Simulation summary

With DFT-HSE06, we obtain for tetragonal AsGeRu2Sr(100) [I4mm, No. 107] (8.5 Å thick film) (remark: doubtful: it includes the strain energy of another functional's geometry) a surface energy of 1.63 J/m2.